## clean W(110) vs. amorphous SiO2 with 4.1 OH/nm², initial uptake of trichloro(cyclopentadienyl)hafnium after the inhibitor aniline (100 Pa; a layer with a one-molecule gap in each cell wherever it stays), precursor pressure at the surface 10 Pa
transition-state theory on optB88-vdW//r2SCAN+rVV10 (no better than guessing on published processes) results
remark: r2SCAN+rVV10 missed its lab check on sticking probabilities; first steps on ideal surfaces, not a film's selectivity; one patch of a glass that a learned potential made; the slab has a lower form; this approach missed its lab check on selectivity; uptake on SiO2 may be too low; uptake on W(110) may be too high
orders of magnitude by which uptake on W(110) is faster than on SiO2 at 150 °C: 0.2
orders of magnitude by which uptake on W(110) is faster than on SiO2 at 250 °C: 1.0
orders of magnitude by which uptake on W(110) is faster than on SiO2 at 350 °C: 1.7